Simulation summary

- GaNiTa in P-62m: SevenNet-l3i5 (machine-learned potential) (remark: doubtful: it relaxed to a cell whose proportions differ from the given one's by over 8%) enthalpy of formation -0.39 eV per atom